compound & symmetry & system & functional & remark & result \\
\hline
orthorhombic antimony selenide & Pnma, orthorhombic & $\mathrm{Pd_{i}}$ center & HSE06 & - & nearest-neighbour Pd–Sb distance, charge state +4 2.55 Å; nearest-neighbour Pd–Se distance, charge state +2 2.49 Å; nearest-neighbour Pd–Se distance, charge state 0 2.45 Å; nearest-neighbour Pd–Se distance, charge state -2 2.57 Å \\
interstitial H atom in the vicinity of the a-ZrO$_2$/a-Al$_2$O$_3$ interface & - & amorphous ZrO$_2$ layer, 5.8 Å away from interface 2, bonded to 1 oxygen when the charge is +1 and to 2 zirconium when it is -1 & HSE06 & one site in one model; the H stays a proton, with its electrons on the stack's own atoms & peak single-atom spin from Hirshfeld population analysis, on Zr, in the 0 charge state 0.34 Bohr magnetons \\
amorphous indium gallium zinc oxide with an atomic ratio of In:Ga:Zn = 2:3:1 & - & O atom (bonded to 1 In and 2 Ga; 2.88 Å from the defect) at an O vacancy (charge +2; the missing O was bonded to 1 In, 1 Ga and 1 Zn; nearest metals Zn at 1.7 Å, Ga at 1.9 Å, In at 2.3 Å, Ga at 3.5 Å and Ga at 3.8 Å) & r2SCAN & not checked against measurements; a learned potential made the glass; without the cell's charged background, about 0.2 eV higher per unit of positive charge; with the core hole its sign may differ & initial-state chemical shift of the O 1s binding energy from its mean in the defect-free film -0.18 eV; O 1s BE shift (initial state only, same atom, defective minus pristine) -0.04 eV \\
HfZrO4 & Pc & C on O's site next to W on Hf's site, polar orthorhombic phase, Hf and Zr in alternate (001) planes, charge -1, spin 1/2, on the O site with 1 Hf and 2 Zr at a mean 2.11 Å, about C1 symmetry, nucleus: Zr with 6 O at 2.05 to 2.25 Å and 1 C at 2.22 Å, 3.17 Å from the atom with the most spin & r2SCAN on HSE06 geometries & not checked against measurements & ⁹¹Zr nuclear quadrupole coupling constant (NQCC) 30.9 MHz \\
lone Se atom on free-standing monolayer h-BN with a four-atom defect hole consisting of one N site and its three neighbouring sites & - & - & rev-vdW-DF2 on r2SCAN+rVV10 geometries & barely checked against measurements & adsorption energy at the most favorable site (isolated-atom reference, positive if exothermic) 5.06 eV \\
c-silicon & - & $\mathrm{Cr_{i}}$–$\mathrm{Zn_{Si}}$ pair, charge +1, spin 3/2, about C3v symmetry, nucleus: Cr with 1 Zn at 2.45 Å and 9 Si at 2.57 to 2.87 Å, part of the defect and with the most spin & DD-PBE0 on HSE06 geometries & transition-metal guests' couplings missed their lab check; may be spin-contaminated; the orbital term is left out, and may be large & isotropic ⁵³Cr hyperfine coupling constant 15.2 MHz; chromium-53 anisotropic hyperfine coupling T (A∥ = a$_{iso}$ + 2T) 1.99 MHz \\
anatase TiO$_2$ supercell of 16 formula units with 2 Y and 1 W substituting for Ti & - & most favorable arrangement found, P1 symmetry, no external stress & r2SCAN+rVV10 & not checked against measurements & VBM O fraction 0.95; CBM Ti fraction 0.91 \\
dissociation step *MoO(OH)I$_2$ → *MoOI$_2$ + *OH on the (111) facet of Mo & - & - & r2SCAN+rVV10//rev-vdW-DF2 & the same calculation in rev-vdW-DF2 missed its lab check & activation energy from the adsorbed reactant 0.40 eV \\
tungsten carbide & P$\bar{6}$m2, hexagonal & free-standing (0001) nanofilm (thickness 1.28 nm), thickness 9 atomic layers, two W-terminated surfaces, plus an ordered top-side F adlayer, areal density 6.8 at./nm² & PBEsol on rescaled r2SCAN geometries & this method missed its lab check on elements' work functions & electron work function W, mean of the top and bottom sides 4.56 eV \\
protolytic cleavage of a ligand from HfF$_4$ by CH$_3$CH(CH$_3$)OH yielding Hf(CH$_3$CH(CH$_3$)O)F$_3$ and HF in the gas phase & - & - & transition-state theory with Eckart tunneling on CCSD(T)//ωB97X-D3(BJ) & the same calculation in ωB97M-V missed its lab check on rates; overstated, as the saddle lies below the reactants; its basis overbinds saddles with such heavy atoms, so the barrier is probably too low & base-10 logarithm of the limiting high-pressure rate constant k$_∞$ in cm³ molecule⁻¹ s⁻¹ at 100 °C -12.9; base-10 logarithm of the limiting high-pressure rate constant k$_∞$ in cm³ molecule⁻¹ s⁻¹ at 200 °C -13.2; base-10 logarithm of the limiting high-pressure rate constant k$_∞$ in cm³ molecule⁻¹ s⁻¹ at 300 °C -13.5; base-10 logarithm of the limiting high-pressure rate constant k$_∞$ in cm³ molecule⁻¹ s⁻¹ at 400 °C -13.7 \\
monoclinic ZrO2 & P21/c & Hf on Zr's site next to Ti on Zr's site, charge -1, spin 1/2, about C1 symmetry, nucleus: O with 2 Zr at 2.01 to 2.12 Å and 1 Ti at 2.05 Å, 2.05 Å from the atom with the most spin & r2SCAN on HSE06 geometries & in a test radical the isotropic part was over 25% off the all-electron value & isotropic hyperfine interaction with the oxygen-17 nucleus 2.51 MHz; axial component of the ¹⁷O hyperfine tensor, (A∥ − A$_{iso}$)/2 -1.56 MHz \\
wurtzite Al$_{0.67}$Sc$_{0.33}$N(0001) capacitor with short-circuited Mo(110) electrodes & - & 8 cation planes thick, ordered alloy with zigzag chains of the rarer cation, bcc Mo strained to fit the film, abrupt single-domain model, with Hf in place of all the outermost cations at its top interface, polarized toward the top interface & TASK on r2SCAN+rVV10 geometries & not checked against measurements & out-of-plane electric field E$_z$ inside the film (negative if antiparallel to P) 1.1 MV/cm \\